Computed values

In2 Mg1 N4 Zr1 in I-42m, no. 121
functional: HSE06
V/N: 14.8 Å3/atom

Ba4 Bi2 Ca1 O2 in P4/mmm, no. 123
functional: MACE-MPA-0 (machine-learned potential)
ΔH_f: -1.73 eV per atom

Al2 Ni1 Pt1 in P4/mmm, no. 123, -0.8% uniaxial strain along [001]
functional: r2SCAN
average transverse strain: 0.344 %

CuAl in Pm-3m
functional: r2SCAN-L
density of states within about 0.4 eV of the Fermi energy: 0.324 states/eV per atom

CdBe2Zn2Se5 in R3m
functional: HSE06
calculated minimum vertical band gap: 2.414 eV
hole conductivity effective mass (directional harmonic mean): 0.489 m_0

Co1 Ni1 Sn4 in R-3m, no. 166
functional: HSE06
remark: without LO-TO splitting
highest-frequency Γ mode without LO–TO splitting: 210 cm-1

SrMgLa2 in Pmm2
functional: r2SCAN+SOC
V/N: 37.1 Å3/atom

Co1 La1 Mn1 P2 in I-4m2, no. 119
functional: PBEsol+DMFT
highest long-lived on-site d-electron moment in the paramagnetic (PM) phase: 0.308 μ_B
max. instantaneous d moment: 1.909 μ_B
mass enhancement factor: 1.257